Simulation summary

- Ga2 Ni5 Si1 (I4/mmm), neutral $\mathrm{V_{Si}}$, 32-atom supercell, elemental reference states: MACE-MPA-0 (machine-learned potential) formation enthalpy 2.91 eV
- Al8 Ni6 Zn1 (R$\bar{3}$), neutral $\mathrm{O_{i}}$, 60-atom supercell, elemental reference states: r²SCAN formation enthalpy -1.90 eV
- Ba1 Bi1 Li1 (P4/nmm), neutral $\mathrm{V_{Li}}$, 24-atom supercell, elemental reference states: AM05 (remark: doubtful: it includes the strain energy of another functional's geometry) formation enthalpy 1.27 eV
- Ca1 Ga1 Pt1 (P$\bar{6}$m2), neutral $\mathrm{Pt_{Ga}}$, 36-atom supercell, elemental reference states: optB86b-vdW (remark: doubtful: it includes the strain energy of another functional's geometry) formation enthalpy 0.18 eV
- Nb5 Ta6 (C2/m), neutral $\mathrm{V_{Nb}}$ (next to 3 Nb and 5 Ta), 33-atom cell, Ta-rich growth conditions: r²SCAN+SOC (remark: doubtful: it includes the strain energy of another functional's geometry) formation enthalpy 3.10 eV
- Ca5 Ge3 (I4/mcm), neutral $\mathrm{He_{i}}$, 32-atom cell, Ge-rich growth conditions: GGA-PBEsol formation enthalpy 0.49 eV
- Ga7 Te10 (R32), neutral $\mathrm{V_{Te}}$ (site 1 of 5), 34-atom cell, Ga-rich growth conditions: PBEsol+D3 (remark: doubtful: it includes the strain energy of another functional's geometry) formation enthalpy 2.36 eV
- Br4 In1 K2 Na1 (P2/m), neutral $\mathrm{V_{Na}}$, 32-atom supercell, elemental reference states: GGA-PBEsol formation enthalpy 2.90 eV
- Au1 K1 Mg1 Se2 (P2/c), neutral $\mathrm{V_{K}}$, 30-atom supercell, elemental reference states: GGA-PBEsol (remark: doubtful: it relaxed to a cell whose proportions differ from the given one's by over 8%) formation enthalpy 3.04 eV
- C3 Si2 Zr1 (Pmm2), neutral $\mathrm{V_{C}}$ (site 4 of 4), 48-atom supercell, elemental reference states: r²SCAN formation enthalpy 3.55 eV
- Al1 Fe2 Ta1 (P4/mmm), neutral $\mathrm{V_{Fe}}$, 32-atom supercell, elemental reference states: r²SCAN formation enthalpy 1.31 eV
- Fe1 Pt1 Rh2 (P4/mmm), neutral $\mathrm{V_{Pt}}$, 32-atom supercell, elemental reference states: SOGGA (remark: doubtful: it includes the strain energy of another functional's geometry) formation enthalpy 3.21 eV
- Cd6 S1 Se2 Te3 (P$\bar{4}$m2), neutral $\mathrm{Cd_{Te}}$ (site 1 of 2), 24-atom supercell, elemental reference states: PET-OMat-S (machine-learned potential) formation enthalpy 2.60 eV
- Ca4Y3ScTe8 (R-3m), neutral Y interstitial, 32-atom cell, from the pure elements: GGA-PBEsol formation enthalpy 2.50 eV
- Al3 As4 In3 Sb2 (Cm), neutral $\mathrm{V_{Sb}}$ (next to 4 Al), 36-atom supercell, elemental reference states: PET-OMAD-S (machine-learned potential) formation enthalpy 2.88 eV
- Ag1 Pd1 Pt2 Sc4 (R$\bar{3}$m), neutral $\mathrm{V_{Ag}}$, 32-atom supercell, elemental reference states: r²SCAN formation enthalpy 0.44 eV
- O6 Ti2 Zr1 (C2), neutral $\mathrm{Zr_{Ti}}$, 36-atom supercell, elemental reference states: r²SCAN (remark: doubtful: it includes the strain energy of another functional's geometry) formation enthalpy -0.52 eV
- C1 Mo2 Si2 Sr1 (P4/mmm), neutral $\mathrm{V_{Si}}$, 24-atom supercell, elemental reference states: GGA-PBEsol formation enthalpy 2.20 eV
- Ag1 Mn2 Pd9 (P4/mmm), neutral $\mathrm{Mn_{Ag}}$, 48-atom supercell, elemental reference states: r²SCAN formation enthalpy -1.21 eV
- MnCr2TeO8 (Cmmm), neutral O vacancy (next to 2 Cr and 1 Te), 24-atom cell, from the pure elements: BLYP (remark: not the ground state; doubtful: it includes the strain energy of another functional's geometry) formation enthalpy 2.57 eV
- 2H-SnS$_2$ (P$\bar{3}$m1), neutral $\mathrm{V_{Sn}}$, 27-atom cell, Sn-rich growth conditions: DFT-LDA (remark: doubtful: it includes the strain energy of another functional's geometry) formation enthalpy 6.15 eV
- Ir1 Y1 Zn4 (F$\bar{4}$3m), neutral $\mathrm{V_{Zn}}$, 24-atom supercell, elemental reference states: MACE-MPA-0 (machine-learned potential) formation enthalpy 0.66 eV
- SrZrGeO5 (C2/c), neutral Li interstitial, 32-atom cell, from the pure elements: MACE-MPA-0 (machine-learned potential) formation enthalpy -0.84 eV
- Al4 Ni2 Pt1 Ru1 (P4/mmm), neutral $\mathrm{Pt_{Al}}$, 32-atom supercell, elemental reference states: r²SCAN formation enthalpy 1.11 eV
- Ge4 Hf2 Ta3 (P2$_1$/c), neutral $\mathrm{Ge_{Ta}}$ (14-fold site), 36-atom supercell, elemental reference states: r²SCAN formation enthalpy 4.16 eV
- Ag12 Au1 Sn6 (R$\bar{3}$), neutral $\mathrm{Ag_{i}}$, 38-atom supercell, elemental reference states: HSE (remark: doubtful: it includes the strain energy of another functional's geometry) formation enthalpy -0.02 eV
- Y2Pt4NiAl3 (P-4m2), neutral Al vacancy (8-fold site), 30-atom cell, from the pure elements: r²SCAN+SOC formation enthalpy 2.38 eV
- As1 In8 P6 Sb1 (Pm), neutral $\mathrm{In_{i}}$, 32-atom supercell, elemental reference states: HSE (remark: doubtful: it includes the strain energy of another functional's geometry) formation enthalpy 3.49 eV
- In1 Pb1 Rh3 S2 (R$\bar{3}$m), neutral $\mathrm{V_{Pb}}$, 28-atom supercell, elemental reference states: PET-OMAD-S (machine-learned potential) formation enthalpy 2.08 eV
- Pb3 S4 Sn1 (Pm), neutral $\mathrm{Sn_{i}}$, 32-atom supercell, elemental reference states: r²SCAN+rVV10 (remark: doubtful) formation enthalpy 2.49 eV
- Al2 Ba1 Si2 (I4/mmm), neutral $\mathrm{V_{Si}}$, 25-atom supercell, elemental reference states: GGA-PBEsol formation enthalpy 1.11 eV
- Bi1 Mg2 O6 Rh1 (R3), neutral $\mathrm{Bi_{Mg}}$ (site 2 of 2), 40-atom supercell, elemental reference states: GGA-PBEsol formation enthalpy 3.90 eV